r2SCAN meta-GGA gives a Zn atom (bonded to 4 O; 2.53 Å from the defect) at an O vacancy (charge +2; the missing O was bonded to 1 In, 2 Ga and 1 Zn; nearest metals In at 2.4 Å, Ga at 2.5 Å, Zn at 2.5 Å, Ga at 2.7 Å and Ga at 3.3 Å) in low-density amorphous InGaZnO4 (5.53 g/cm³) (remark: such values missed their lab check; a learned potential made the glass) a ⁶⁷Zn quadrupole coupling constant (C_Q) of -33.9 MHz and an electric field gradient asymmetry parameter of 0.36.